Calculated properties

a shorted capacitor of polar (Pca21) HfO2 (001) between Ti-ended TiN(111) electrodes, 8 cation planes thick, rock-salt TiN strained to fit the film, abrupt single-domain model, polarization counted from cubic fluorite, with 1/2 O added for each outermost cation at its top interface, polarized toward the top interface by PBEsol on r2SCAN+rVV10 geometries (remark: not checked against measurements; includes any change in the interface's reconstruction) → uncorrected reaction energy for adding oxygen to the stoichiometric interface from O2 at 0 K -5.42 eV per O added
shorted metal-ferroelectric-metal structure of Pca2_1 HfO2(111) with Ru(0001) as top and bottom electrodes, 6 cation planes thick, hcp Ru strained to fit the film, abrupt single-domain model, polarization counted from cubic fluorite, with 1/2 O added for each outermost cation at its top interface, polarized away from the top interface by RPBE on r2SCAN+rVV10 geometries (remark: not checked against measurements; includes any change in the interface's reconstruction) → uncorrected reaction energy for adding oxygen to the stoichiometric interface from O2 at 0 K -1.97 eV per O added
polar orthorhombic Hf0.5Zr0.5O2(111) thin film (space group Pca2_1) with iridium (111) top and bottom electrodes shorted together, 6 cation planes thick, ordered alloy, fcc Ir strained to fit the film, abrupt single-domain model, polarization counted from cubic fluorite, with 1/2 O added for each outermost cation at its top interface, polarized toward the top interface by r2SCAN+rVV10 (remark: not checked against measurements; includes any change in the interface's reconstruction) → uncorrected reaction energy for adding oxygen to the stoichiometric interface from O2 at 0 K -2.27 eV per O added